Simulation summary

[HSE06] interstitial nitrogen near the interface of SiO2 on Si3N4, 1.2 Å from interface 1 in a-SiO2, bonded to 1 N for q = +3 and to 3 Si for q = -3, EF at the VBM of a-Si3N4, relative to N2 molecules (remark: one site in one model; the defect moves or rebonds away from this site; its depth differs with its charge; not checked against measurements): E_f (q = +1) = 2.18 eV, E_f (q = -1) = 4.32 eV
[HISS] interstitially incorporated H close to where an amorphous HfO2 film meets a single layer of WS2, 5.6 Å into the amorphous HfO2 from interface 2, bonded to 1 O at charge +1, bonded to 3 Hf at charge -1, Fermi level at the VBM of monolayer WS2, against H2 molecules (remark: one site in one model; not checked against measurements): E_f (q = -1) = 3.35 eV
[HSE06] silicon vacancy near the interface between SiO2 and Si0.75Ge0.25(110) strained to the Si lattice, 0.8 Å into Si0.75Ge0.25 from interface 2, site bonded to 1 O + 3 Si, EF at the Si0.75Ge0.25 VBM, against Si (remark: one site in one model; includes a wider rearrangement of the stack; not checked against measurements): E_f (q = -1) = 3.20 eV
[r²SCAN] an O vacancy near the interface of amorphous ZrO2 on amorphous SiO2, 1.3 Å into the amorphous ZrO2 from interface 2, at a site bonded to 3 Zr, Fermi level at the VBM of amorphous ZrO2, against O2 molecules (remark: one site in one model; not checked against measurements): E_f (q = +1) = 2.60 eV, E_f (q = 0) = 5.66 eV
[HISS] missing O atom near the interface of amorphous HfO2 with amorphous Al2O3, 5.5 Å into the amorphous HfO2 from interface 1, site bonded to 3 Hf, EF at the VBM of amorphous HfO2, vs. O2 molecules (remark: one site in one model; not converged with the cell's size; a lower structure may be missing; not checked against measurements): E_f (q = +2) = -3.35 eV
[rev-vdW-DF2] Al(CH3)2* on F-precovered Al-terminated γ-TiAl(110) (17.5 F per nm²), surface cell area 1.37 nm² (remark: this method missed its lab check on clean surfaces; the surface itself rearranges; the layer has a lower arrangement that the search missed; the search may have missed a lower arrangement of the layer; may include a further rebuilding of the surface): energy of formation from Al(s), CH4(g) and H2(g) = -0.01 eV
[r²SCAN] F_i defect in amorphous In-Ga-Zn oxide, cation ratio In:Ga:Zn = 5:1:3, at a site where it rests at charge -1 as a fluoride ion, with F bonded to Ga at 2.10 Å, In at 2.33 Å, Zn at 2.35 Å, In at 2.48 Å, Fermi level at the conduction band minimum, against ½F2 (remark: a learned potential made the glass; not checked against measurements; one site in one model): E_f (q = -1) = -3.33 eV
[rev-vdW-DF2] MoP(PF3)2 adsorbed on the Mo/N-terminated (001) surface of β-Mo2N (remark: this method missed its lab check): formation energy ΔEf with respect to solid molybdenum and gaseous HF, PH3 and H2 = -6.63 eV
[RPBE//rev-vdW-DF2] Ir(C2H4)2Cp adsorbed on Ir(111) precovered with 5.6 CO per nm², surface cell area 1.61 nm² (remark: the same calculation in rev-vdW-DF2 missed its lab check on clean surfaces): formation energy (against Ir(C2H4)2Cp(g)) = 0.78 eV, coverage-induced change in adsorption energy from the clean surface (positive if weaker) = 0.45 eV
[HISS] phosphorus vacancy near the interface of Al2O3 with the In-terminated (001) surface of InP, 2.0 Å into the InP from interface 1, the upper cation-terminated (001) face of InP against Al2O3, at a site bonded to 4 In, Fermi level at the VBM of InP, against black P (remark: one site in one model; not checked against measurements): E_f (q = +3) = 0.46 eV, E_f (q = +2) = 1.19 eV
[optB88-vdW//rev-vdW-DF2] Rh(MeCp) adsorbed on Rh(211) precovered with 5.6 O per nm², surface cell area 1.07 nm² (remark: the same calculation in rev-vdW-DF2 missed its lab check on clean surfaces; the search may have missed a lower arrangement of the layer): energy of formation from Rh(s), CH4(g) and H2(g) = 4.70 eV
[r²SCAN+rVV10//rev-vdW-DF2] N adatom on Al/Co-terminated CoAl(110) with 6.6 AlCl per nm² preadsorbed, surface cell area 0.91 nm² (remark: the same calculation in rev-vdW-DF2 missed its lab check on clean surfaces; the slab's lower magnetic state isn't used): formation energy ΔEf with respect to gaseous NH3 and H2 = 0.58 eV, coverage-induced change in adsorption energy from the clean surface (positive if weaker) = 0.56 eV
[rev-vdW-DF2] SiH3 adsorbed on Si-terminated tetragonal MoSi2(112) precovered with 1.8 C6H6 per nm², 1.65 nm² cell (remark: this method missed its lab check on clean surfaces; an adsorbed state may be short-lived): formation energy ΔEf with respect to gaseous SiH4 and H2 = -0.60 eV
[HISS] O_i near the a-HfO2/a-In2O3 interface, located 6.8 Å from interface 1 within a-In2O3, at q = +2 bonded to 1 In + 2 O, at q = -2 bonded to 4 In, EF at the amorphous In2O3 VBM, vs molecular O2 (remark: one site in one model; includes a wider rearrangement of the stack; the defect moves or rebonds away from this site; not converged with the cell's size; its depth differs with its charge; not checked against measurements): E_f (q = -1) = 4.19 eV
[r²SCAN] O interstitial defect in the vicinity of the orthorhombic Hf0.5Zr0.5O2(100)/a-Al2O3 interface, 4.7 Å into the orthorhombic Hf0.5Zr0.5O2 from interface 2, bonded to 1 Hf + 2 Zr at charge 0, bonded to 2 Hf + 2 Zr at charge -2, Fermi level at the VBM of orthorhombic Hf0.5Zr0.5O2, against O2 molecules (remark: one site in one model; the defect moves or rebonds away from this site; its depth differs with its charge; not checked against measurements): E_f (q = -1) = 3.30 eV, E_f (q = -2) = 4.42 eV
[optB88-vdW//rev-vdW-DF2] CH2OH adsorbed on the (10-15) surface of ruthenium precovered with 1.2 dmpd per nm², 1.69 nm² cell, dmpd: 2,4-dimethylpentadienyl (remark: the same calculation in rev-vdW-DF2 missed its lab check on clean surfaces): reaction energy to form it from the gases CH4, H2O and H2 = 0.41 eV